formula  space group  system  method  remark  ordinary low-field Hall coefficient RH for B ∥ a at 295 K (negative for electrons) [×10⁻¹⁰ m³/C]  RH (ordinary, B → 0, B ∥ c, T = 295 K, negative if electron-like) [×10⁻¹⁰ m³/C]  ordinary RH at 295 K (low-field limit, directional average, negative if electron-like) [×10⁻¹⁰ m³/C]
tetragonal intermetallic Hf2Hg  I4/mmm  structure optimized with r2SCAN  PBEsol + Boltzmann transport with a constant relaxation time  the same calculation in r2SCAN missed its lab check on Hall coefficients for a constant mean free path; the lattice has imaginary phonons at 295 K in one or more functionals; the mean Hall coefficient's sign depends on the scattering that is assumed  -0.827  0.419  -0.412
tetragonal lanthanum osmium germanide LaOsGe3  I4mm  structure optimized with r2SCAN  LAK + Boltzmann transport with a constant mean free path  the same calculation in r2SCAN missed its lab check  0.153  1.58  0.629